Calculations on C2H6Se6 in No. 14 with MS1 (remark: doubtful: it includes the strain energy of another functional's geometry) yield an energy of formation of 0.24 eV/atom.
With MACE-MPA-0 (machine-learned potential), we obtain for PtIrBa2S6 in No. 225 a volume of 22.4 Å³/atom.
Calculations on MgCo6GaC2 in Fm-3m with r2SCAN meta-GGA (remark: doubtful: it includes the strain energy of another functional's geometry) yield an energy of formation of 0.02 eV/atom.
Calculations on TlCuTe2 in No. 115 with HSE06 hybrid DFT yield a computed band gap of 0.00 eV. In experiments on TlCuTe2 (phase not stated), the band gap is 0.9 eV.
Calculations on Ga4TiO8 in C2/m (at 2 GPa) with DFT (PBEsol) yield a mean electron mass of 0.85 m_e.
With DFT (PBEsol), we obtain for Mn3Fe3PdNi in C2/m a computed band gap of 0.00 eV.
Calculations on orthorhombic LaInO3 in Pnma (+1.2% biaxial strain in the (001) plane) with r2SCAN meta-GGA yield a longest distance from La to its first shell of neighbours of 2.989 Å and a strain normal to the (001) plane of -1.205 %.
With r2SCAN meta-GGA, we obtain for CuAg2Co in No. 123 (remark: doubtful) a mean Fermi velocity of 5.191 10⁵ m/s and a spin polarisation near the Fermi level of -37.54 %.
Calculations on L12 Fe3Pt in Pm-3m (+4.5% uniaxial strain along [110]) with r2SCAN+rVV10 (remark: doubtful: the cells may differ in a second way, such as a distortion that only some of them made, so their differences needn't come from the stated change) yield a density of states within about 0.2 eV of the Fermi level of 0.599 states/eV per atom.
With DFT (PBEsol), we obtain for C4H14Cl2CoN2O6 in P21/c (remark: doubtful) a hole mass (harmonic mean over directions) of 6.272 m_e.
With HSE12, we obtain for AlAgNiTi in No. 216 a computed band gap of 0.00 eV.
Calculations on Bi2UO6 in No. 164 (+1% isotropic strain within the (0001) plane) with r2SCAN meta-GGA yield a lattice constant a of 3.940 Å, a lattice constant c of 9.389 Å, a density of 9.892 g/cm³, a mean distance to the nearest neighbour of 2.199 Å, a shortest distance from U to its first shell of neighbours of 1.979 Å and a longest distance from U to its first shell of neighbours of 1.979 Å.
Calculations on Sn6AuNi in No. 148 with SevenNet-0 (machine-learned potential) yield a lowest optical phonon at the zone centre (negative if imaginary) of 32.47 cm⁻¹.
With PET-OMat-S (machine-learned potential), we obtain for CoNiSe3 in No. 36 (remark: without LO-TO splitting) a top optical phonon of 260 cm-1.
With DFT (PBEsol), we obtain for Ta5Sb in Cmmm a density of states within about 0.2 eV of the Fermi level of 0.752 states/eV per atom and an energy relative to the P2/m structure of 4.41 meV/atom.
Calculations on C8H6IN in No. 2 with rVV10 yield a volume of 11.9 Å³/atom.
Calculations on Co2AlIn in P-3m1 (on the lattice of Rh2AlIn) with DFT (PBEsol) yield a net moment of 0.15 μB/atom.
With DFT (PBEsol), we obtain for TiErSi in No. 129 (+1.6% isotropic strain within the (110) plane) (remark: doubtful: the cells may be in different spin or electronic states, so their differences needn't come from the stated change) a density of states within about 0.2 eV of the Fermi level of 2.592 states/eV per atom, a spin polarisation near the Fermi level of -64.68 % and an energy relative to the unstrained cell of -9.024 meV/atom.
With TM, we obtain for AlV2 in No. 63 a volume of 13.8 Å³/atom.
With EAM (force field), we obtain for Cu4PtPd4Co4 in No. 87 a lowest optical phonon at the zone centre (negative if imaginary) of 72.38 cm⁻¹.
With MS1, we obtain for MnCo in Pm-3m a computed band gap of 0.00 eV.
Calculations on AlPGeS in P3m1 (on the lattice of AlPSiS) with LDA (VWN) yield a computed band gap of 0.90 eV.
Calculations on Ni12PdSn3 in No. 123 with MACE-MPA-0 (machine-learned potential) yield an elastic constant C44 of 103.8 GPa, a Poisson's ratio (Hill average) of 0.301, a longitudinal speed of sound in a polycrystal of 5.402 km/s, a transverse speed of sound in a polycrystal of 2.885 km/s and an elastic Debye temperature of 411.1 K.
Calculations on MoV3C4 in No. 139 with revTPSS (remark: doubtful: it includes the strain energy of another functional's geometry) yield an energy of formation of -0.42 eV/atom.